Computed values

Compound  Symmetry  Functional  Shear modulus [GPa]  Young's modulus [GPa]  Poisson ratio  Density [g/cm³]  Hydrostatic bulk modulus [GPa]  Universal anisotropy index
Ca2FeMoO6  P21/c  r2SCAN+U  65.0  170  0.31  4.66  148  0.21
Sr3IrO6  P21/c  r2SCAN  47.8  126  0.32  6.23  115  0.74
Mg2Pd5As  Pbam  r2SCAN  42.0  114  0.36  8.99  137  0.47
V4AlC2P  P-6m2  r2SCAN  148  357  0.20  5.18  201  0.21
Ag2Nb4O7(SeO3)4  P-1  r2SCAN  33.7  85.9  0.28  4.77  58.0  1.5
Gd2Pd2In  P4/mbm  r2SCAN  34.4  91.4  0.33  9.50  89.3  0.33
La2MgCo2  Cmmm  r2SCAN  20.8  53.9  0.29  5.65  41.9  0.62
Ca2Zn2Ga  C2/m  r2SCAN  27.0  67.6  0.25  4.07  45.0  0.17
Sc4C2As  Cmcm  r2SCAN  81.7  200  0.23  4.10  121  0.15
BaFe8As4  I4/m  r2SCAN  40.8  106  0.30  6.91  89.0  0.92
SrFe2P2  I4/mmm  r2SCAN  44.4  108  0.21  4.90  60.7  0.50
Nb2V3W  R-3m  r2SCAN  76.1  204  0.34  9.23  215  0.06
Ba3Sn2  P43212  r2SCAN  16.1  40.5  0.26  5.36  27.8  0.40
K3Nb3O6(BO3)2  P31m  r2SCAN  49.1  130  0.33  3.82  115  2.8
LaY5Cu4  P4/mmm  r2SCAN  30.9  78.4  0.27  5.86  56.5  0.02
ZnRuSbO6  P42nm  r2SCAN  81.9  216  0.32  6.42  196  2.5
ordered Sc4.5In1.5N  P-3m1  r2SCAN  56.2  140  0.24  4.77  90.6  0.41
ZnAl2TeSe3  P1  r2SCAN+rVV10  26.1  65.4  0.25  4.51  44.0  1.0
ScNiPtCu  Pmmm  r2SCAN  69.6  183  0.32  10.8  167  0.36
CuNiF6  R-3  r2SCAN+U  45.9  103  0.12  4.37  40.1  2.5
La6Zn5Sn  Cmmm  r2SCAN  20.8  54.6  0.31  6.45  48.6  1.1
CaLaMg10  Pmmm  r2SCAN  26.2  63.2  0.21  2.21  35.8  0.12
LaMgPd  P-62m  r2SCAN  20.9  56.4  0.35  6.21  62.4  0.42
SrVSiO5  C2/c  r2SCAN+U  65.5  171  0.30  4.31  142  2.3